Formula, Symmetry, Case, Functional, Lowest optical phonon at the zone centre (negative if imaginary) [cm⁻¹]
palladium ditelluride (PdTe₂), "P-3m1, no. 164", uniaxial [11-20] strain of -2%, rev-vdW-DF2, 77.90
bismuth oxysulfide (Bi₂O₂S), "P-3m1, no. 164", "(0001) plane strained biaxially by +2%, remaining dimensions unchanged", SOGGA11, 60.32
NiAu4Ag, P4/mmm, +4.5% shear strain between [100] and [001], MACE-MPA-0 (machine-learned potential), 38.91
half-Heusler CuMgBi, "F-43m, no. 216", external pressure of 3 GPa, HSE, 153.2